Simulation summary

When Ta at the fcc Cu Σ5 (310)[001] symmetric tilt GB (one solute per 0.81 nm² of GB, occupying the Cu site that is most compressed) is calculated with r²SCAN (remark: this method missed its lab check), the dopant or impurity segregation energy, bulk Cu substitutional site as zero (negative if trapped) is 0.41 eV.
We ran r²SCAN on S at the coincidence interface of Cu(111) with N-terminated TiN(111) (substituting on the most open Cu site, one solute atom per 0.66 nm², matched at 4:3 surface cells, rotated by 30°, TiN strained by -2.4% and -2.4%) (remark: not checked against measurements; an idealized interface, with no sites tried inside the TiN) and found that its dopant or impurity segregation energy, bulk Cu substitutional site as zero (negative if trapped) is 0.29 eV.
When tin at the coincidence-lattice interface of copper (111) with the oxygen-terminated (0001) face of α-quartz SiO2 (solute coverage 1 atom per 0.66 nm², 4:1 coincidence cell, 0° rotation, SiO2 strained 2.8% and 2.8%) is calculated with GGA-PBEsol (remark: not checked against measurements; an idealized interface, with no sites tried inside the SiO2), the impurity segregation energy from substitutional solution in bulk copper, energetically most favourable site (negative if bound) is -0.58 eV.
When silver at the coincidence-lattice interface of copper (111) with the tantalum-terminated (0001) face of WC-type TaN (solute coverage 1 atom per 0.66 nm², 4:3 coincidence cell, 30° rotation, TaN strained -0.6% and -0.6%) is calculated with r²SCAN (remark: not checked against measurements; an idealized interface, with no sites tried inside the TaN), the impurity segregation energy from substitutional solution in bulk copper, energetically most favourable site (negative if bound) is -0.02 eV.